First-principles data

cubic Zn₄Ge₅As₆Te [F-43m]
functional: HSE06 with spin-orbit coupling
energy gap E_g from HSE06 with spin-orbit interaction: 0.00 eV
E_inv (HSE06, negative for inverted bands): -0.25 eV

cubic Hg₄Po₃Te [P-43m]
functional: HSE06 with spin-orbit coupling
energy gap E_g from HSE06 with spin-orbit interaction: 0.00 eV
E_inv (HSE06, negative for inverted bands): -1.94 eV

Ga2Ge2Te [I41/amd]
functional: HSE06 with spin-orbit coupling
energy gap E_g from HSE06 with spin-orbit interaction: 0.17 eV
E_inv (HSE06, negative for inverted bands): 0.17 eV

rhombohedral SrSn₂Sb₂ [R-3m]
functional: HSE06 with spin-orbit coupling
energy gap E_g from HSE06 with spin-orbit interaction: 0.00 eV
E_inv (HSE06, negative for inverted bands): -0.07 eV

rhombohedral ZnGaAsPo [R3m]
functional: HSE06 with spin-orbit coupling
energy gap E_g from HSE06 with spin-orbit interaction: 0.00 eV

trigonal CdGaBiSe [P3m1]
functional: HSE06 with spin-orbit coupling
energy gap E_g from HSE06 with spin-orbit interaction: 0.00 eV

Sb2Po2Se [R-3m]
functional: HSE06 with spin-orbit coupling
energy gap E_g from HSE06 with spin-orbit interaction: 0.00 eV
E_inv (HSE06, negative for inverted bands): -0.85 eV

trigonal Ge₂Sb₄Te₃ [P-3m1]
functional: HSE06 with spin-orbit coupling
energy gap E_g from HSE06 with spin-orbit interaction: 0.00 eV

monoclinic ordered ZrPtGe₀.₅Si₀.₅ [P2₁/m]
functional: HSE06 with spin-orbit coupling
energy gap E_g from HSE06 with spin-orbit interaction: 0.00 eV

orthorhombic Ca₂PtHgAs₂ [Pmmn]
functional: HSE06 with spin-orbit coupling
energy gap E_g from HSE06 with spin-orbit interaction: 0.00 eV
E_inv (HSE06, negative for inverted bands): -0.34 eV

rhombohedral BaIn₂Sn₂Sb₂ [R-3m]
functional: HSE06 with spin-orbit coupling
energy gap E_g from HSE06 with spin-orbit interaction: 0.15 eV
E_inv (HSE06, negative for inverted bands): -0.34 eV

GaSnSb [P63mc]
functional: HSE06 with spin-orbit coupling
energy gap E_g from HSE06 with spin-orbit interaction: 0.00 eV

rhombohedral gallium germanium telluride [R-3m]
functional: HSE06 with spin-orbit coupling
energy gap E_g from HSE06 with spin-orbit interaction: 0.54 eV
E_inv (HSE06, negative for inverted bands): 0.54 eV

rhombohedral Hg₃Sb₂Se₃ [R3m]
functional: HSE06 with spin-orbit coupling
energy gap E_g from HSE06 with spin-orbit interaction: 0.00 eV

rhombohedral Li₂Sn₃S₄ [R-3m]
functional: HSE06 with spin-orbit coupling
energy gap E_g from HSE06 with spin-orbit interaction: 0.00 eV

rhombohedral thallium antimony telluride [R-3m]
functional: HSE06 with spin-orbit coupling
energy gap E_g from HSE06 with spin-orbit interaction: 0.00 eV
E_inv (HSE06, negative for inverted bands): 0.01 eV